HSE06 on r2SCAN geometries gives substitutional B on the Si site at the Si-core 90° Shockley partial in the basal plane of carborundum (SiC) [No. 186] (4H polytype, Burgers vector 1/3⟨1-100⟩, line along ⟨11-20⟩, glide plane (0001), core structure: glide set, with the single-period reconstruction, one defect per 12.3 Å of line) (remark: the same calculation in r2SCAN missed its lab check in Si) a binding energy to the dislocation (positive = attractive) at a Fermi level 0.76 eV above the VBM of 2.77 eV and a binding energy to the dislocation (positive = attractive) at a Fermi level 2.61 eV above the VBM of 0.82 eV.
HSE06 on r2SCAN geometries gives Cu substituting for Ga at the As core of the Lomer edge dislocation in gallium monoarsenide (GaAs) [No. 216] (Burgers vector 1/2⟨110⟩, line along ⟨110⟩, glide plane (001), core structure: 5/7 ring, one defect per 16.0 Å of line) (remark: the same calculation in r2SCAN missed its lab check in Si; includes the potential of a charged line, which depends on the cell; the crystal between the cell's cores is strongly sheared) a defect–dislocation binding energy for q = -2, positive for attraction of 1.37 eV.
r²SCAN predicts that P-site O in the core of the 30° P-core Shockley partial in indium monophosphide (InP) [No. 216] (Burgers vector 1/6⟨112⟩, line along ⟨110⟩, glide plane (111), core structure: glide set, with its core atoms paired along the line, one defect per 16.7 Å of line) (remark: this method missed its lab check in Si; includes the potential of a charged line, which depends on the cell) has a binding energy to the dislocation (positive = attractive) for a mid-gap Fermi level, charge state -1 at the core and +1 in the bulk of 1.03 eV and a defect–dislocation binding energy for q = +1, positive for attraction of 0.49 eV.
HSE06 on r2SCAN geometries predicts that 30° Shockley partial dislocation with an Ge interstitial in elemental silicon (Si) [No. 227] (Burgers vector 1/6⟨112⟩, line along ⟨110⟩, glide plane (111), core structure: glide set, with its core atoms paired along the line, one defect per 15.4 Å of line) (remark: the same calculation in r2SCAN missed its lab check) has a binding energy to the dislocation (positive = attractive) at a Fermi level 0.16 eV above the VBM of 1.23 eV and a binding energy to the dislocation (positive = attractive) at a Fermi level 1.11 eV above the VBM of 1.75 eV.